r²SCAN on r²SCAN+rVV10 geometries run on bare amorphous InGaZnO₄ substrate, reacted trisilylamine (split into H8NSi3 (on O and Zn) and H (on Ga)), at a coverage of 0.86/nm² (remark: one small patch, and a learned potential made the glass; other products may be lower) finished: vacuum level with the adsorbate relative to that of the adsorbate-free surface = -0.83 eV
ωB97M-V//r²SCAN+rVV10 run on amorphous SiO₂ with 4.1 OH/nm², reaction [C5H9O2]* + HfCp(NMe2)3 → NMe2* + [C5H9O2]Hf(C5H5)(NMe2)2 (HfCp(NMe2)3 = (cyclopentadienyl)tris(dimethylamido)hafnium) at a full inhibitor layer of pivalic acid (bound by tBuCOOH + OH* → C5H9O2* + H2O; 2.8 per nm²), less one molecule per cell,, 1.45 nm² surface unit cell (remark: not checked against measurements; from a constrained structure, not a true saddle; one patch of a glass that a learned potential made; the slab has a lower form) finished: transition-state energy referenced to the reactants at infinite separation = 0.33 eV, transition-state energy relative to the adsorbed state = 1.47 eV